Simulation summary

Formula & Space group & System & Theory & Remark & Result \\
\hline
gaseous F2⁻ & - & doublet, much stretched, anion of: fluorine & ωB97X-D3(BJ) & - & Hirshfeld atomic charge of each F -0.50 e; Hirshfeld spin population on each F atom 0.50 \\
amorphous In-Ga-Zn oxide (In:Ga:Zn = 2:1:3) & - & interstitial H (charge 0; with a neutral H atom or a hole on O) & LAK on r2SCAN geometries & not checked against measurements; a learned potential made the glass; such forms are almost never the stable ones; most sites ionize in HSE06 & site-averaged root-mean-square width of the overall ESR hyperfine envelope from In, Ga and H nuclei (4 sites) 13.5 mT; rms width of the whole ESR spectrum from In, Ga and H hyperfine splittings (smallest of 4 sites) 8.2 mT; square root of the second central moment of the full In, Ga and H EPR hyperfine pattern, maximum over 4 sites 17.0 mT; site-to-site variability (1σ) of the overall EPR envelope width, taken as a standard deviation, from In, Ga and H hyperfine structure (4 sites) 4.2 mT \\
bare Mo(110) & - & C atom (in C4H10Ga; bonded to 3 H and C; C-C 1.53 Å) of reacted GaEt3 (split into C4H10Ga (on Mo) and C2H5 (on Mo)), coverage 0.89 per nm² & r2SCAN on r2SCAN+rVV10 geometries & other products may be lower & ground-state partial charge on C from Bader analysis 0.04 e \\
the reaction SiCl2I* → SiClI* + Cl* on Si-terminated ZrSi2(021) (axes c < a < b) & - & - & RPBE//rev-vdW-DF2 & not checked against measurements & reaction energy E$_{rxn}$, non-interacting separate adsorbates -0.74 eV \\
short-circuited HfN(111)/wz-GaN(0001)/HfN(111) heterostructure with each electrode terminated by its Hf plane & - & 8 cation planes thick, rock-salt HfN strained to fit the film, single domain & r2SCAN+rVV10 & the same calculation in HSE06 missed its lab check; an interface reacted; a band edge is near the Fermi level in r2SCAN+rVV10, so carriers may spill into the film; in GaN, electron barriers came out too high and hole barriers too low & conduction-band offset from the electrode Fermi level (P away from the interface) 1.34 eV; φ$_{Bn}$ at the interface where P points from the film into the electrode 0.09 eV; depth of the valence-band maximum below the electrode Fermi level (P away from the interface) 1.00 eV; Φ$_p$ (P pointing toward the interface) 2.25 eV \\
clean surface of InGaZnO$_4$ in the amorphous phase & - & Mo atom (bonded to 6 F, and to O of the surface) of intact adsorbed MoF6, coverage 0.86 per nm² & r2SCAN on r2SCAN+rVV10 geometries & one small patch, and a learned potential made the glass; partly dissociated, with a bond stretched by over 18%; a bond of the surface opens; less sure, as electrons probably drifted into a level that the hole pulls down & q$_{Bader}$(Mo) with the core hole (hole charge included) 2.73 e; Bader electrons gained by the adsorbate upon core-hole creation (overestimates the charge transfer) 0.75 \\
SiH$_3$O⁻ + SiCl$_2$ fragmentation channel in DEA to gaseous SiCl$_2$(OSiH$_3$) & - & - & ωB97M-V//ωB97X-D3(BJ) & not checked against measurements & reaction threshold energy from thermochemistry at 0 K 0.44 eV \\
gaseous WO(OMe) & - & name: methoxooxotungsten & binary-encounter-Bethe (BEB) theory on Hartree-Fock orbitals with an ωB97M-V threshold & not checked against measurements; Hartree-Fock's electronic state may differ from DFT's & 70 eV total electron ionisation (EI) cross-section 10.0 Å²; 100 eV total electron ionisation (EI) cross-section 10.0 Å²; 200 eV total electron ionisation (EI) cross-section 8.31 Å²; 500 eV total electron ionisation (EI) cross-section 5.07 Å²; 1000 eV total electron ionisation (EI) cross-section 3.12 Å² \\
Hf$_{0.5}$Zr$_{0.5}$O$_2$:La (6.25 cat%) in the monoclinic P21/c phase with compensating V_O on 1.56% of sites & - & clamped to the polar phase's (001) plane at +3% biaxial strain, in its own lowest orientation, one quasi-random Hf15Zr15La2O63 cell & GGA-PBEsol & not checked against measurements & average low-frequency dielectric constant at constant strain 20.7; clamped static ε$_⊥$ with the long axis and the twofold axis in-plane 22.9; ε$_∞$ (mean) 5.07; smallest principal static relative permittivity, strain-clamped 17.8; intermediate principal low-frequency dielectric constant at constant strain, ionic plus electronic 21.5; largest principal static dielectric constant at fixed strain 23.0 \\
pair of neutral O atoms in vacuum & - & lowest electronic state found, relative to the separate atoms & scalar-relativistic CCSD(T) & not checked against measurements & two-body interaction energy at 0.07 Å separation 8411.4 eV; two-body interaction energy at 0.1 Å separation 5022.5 eV; two-body interaction energy at 0.125 Å separation 3524.1 eV; two-body interaction energy at 0.15 Å separation 2582.0 eV; two-body interaction energy at 0.2 Å separation 1524.3 eV; two-body interaction energy at 0.25 Å separation 994.1 eV \\
gaseous RhHCl2⁺ & - & quartet, rearranged, cation of: dichlorohydridorhodium & r2SCAN-D4//ωB97X-D3(BJ) & - & electronic energy difference E(doublet) − E(quartet) 0.31 eV \\
gas-phase reaction Mo((CH3)3CN)2Cl2 → Mo((CH3)3CN)(NH)Cl2 + CH3C(CH2)CH3 & - & - & optB88-vdW//PBE0-D3(BJ) & the same calculation in ωB97M-V missed its lab check on main-group barriers & Eyring activation enthalpy at 298 K (single step) 213.7 kJ mol⁻¹ \\
hexagonal La$_2$O$_3$ & No. 164 & substitutional aluminum impurity at the lanthanum site (Al$_{\mathrm{La}}$), charge -1, spin 1/2, about Cs symmetry, nucleus: Al with 4 O at 1.79 to 1.81 Å, part of the defect, 3.92 Å from the atom with the most spin & HSE06 & the cell is far too small for this state; the isotropic part lacks core polarization & smallest-magnitude principal value of the ²⁷Al hyperfine tensor 15.8 MHz; intermediate-magnitude principal value of the ²⁷Al hyperfine tensor 16.0 MHz; largest-magnitude principal component of A(²⁷Al) 17.1 MHz \\
Zn$_2$SiO$_4$ with an amorphous structure & - & reaction Si-O + H2O → Si-OH + H-O of one molecule with one Si-O bond, at one 1.62 Å bond picked for a low transition state, with the attacked Si bonded to 4 O, and the leaving O to 1 Si and 2 Zn at angles of 95° and 142° to the bond & r2SCAN on r2SCAN+rVV10 geometries & barely checked against measurements; a learned potential made the glass; other bonds change too; probably about 0.2 eV too low, to judge by coupled cluster on molecules; the search is unsure in glasses with a metal; includes the molecule's move from another atom, where it may react more easily; the attacked bond doesn't fully break & activation energy relative to the molecule's lowest-energy state next to the bond 0.66 eV \\
Pb3 Y1 & No. 221 & r2SCAN structure & PBEsol + Boltzmann transport with a constant mean free path & not checked against measurements & Δρ$_⊥$/ρ$_0$ (orbital, averaged over three axes, Bλ = 100 T·nm) 3.1 %; Δρ$_⊥$/ρ$_0$ (orbital, averaged over three axes, Bλ = 1000 T·nm) 54 %; longitudinal orbital MR (three-axis average, field × mean free path = 100 T nm) 2.3 %; longitudinal orbital MR (three-axis average, field × mean free path = 1000 T nm) 36 % \\
AlN(0001) surface with 75% of the surface Al sites terminated by NH$_2$ and 25% by NH$_3$ & - & band of the torsion of NH3 bonded to Al (mixed with the motion of the slab's own bonds; one mode per cell), 1.0 nm² cell & GGA-PBEsol & not checked against measurements; the slab has an unscreened polarization field; rough, from few k-points & sum of the two in-plane components of the infrared intensity per cell 0.7 km/mol \\